* NaCeClF4 (C2/m): r²SCAN shifted to the HSE06 gap calculated offset of the absorption onset above the band gap 0.04 eV, photon energy at which the direct absorption coefficient reaches 10 μm⁻¹ 2.71 eV, 589 nm absorption coefficient due to k-conserving transitions 0.00 per μm, limiting efficiency of a 0.5-micrometre-thick solar cell based on the direct absorption spectrum 13.8 %
* triclinic C14H20N6O8S2Zn (P-1): r²SCAN+rVV10 shifted to the HSE06 gap calculated offset of the absorption onset above the band gap 0.03 eV, photon energy at which the direct absorption coefficient reaches 10 μm⁻¹ 2.95 eV, 589 nm absorption coefficient due to k-conserving transitions 0.00 per μm, limiting efficiency of a 0.5-micrometre-thick solar cell based on the direct absorption spectrum 5.2 %
* Ba2CeCu2S5 (C2/m): r²SCAN shifted to the HSE06 gap calculated offset of the absorption onset above the band gap 0.25 eV, photon energy at which the direct absorption coefficient reaches 10 μm⁻¹ 2.07 eV, 589 nm absorption coefficient due to k-conserving transitions 10 per μm, limiting efficiency of a 0.5-micrometre-thick solar cell based on the direct absorption spectrum 24.7 %
* tetragonal MnZrSnO6 (P4_2nm): r²SCAN+U shifted to the HSE06 gap calculated offset of the absorption onset above the band gap 0.73 eV, photon energy at which the direct absorption coefficient reaches 10 μm⁻¹ 3.84 eV, 589 nm absorption coefficient due to k-conserving transitions 0.00 per μm, limiting efficiency of a 0.5-micrometre-thick solar cell based on the direct absorption spectrum 1.5 %